{"compound": "rubidium oxide (RbO₃)", "space_group": "P2₁", "method": "r2SCAN meta-GGA", "calculated band gap [eV]": 1.62}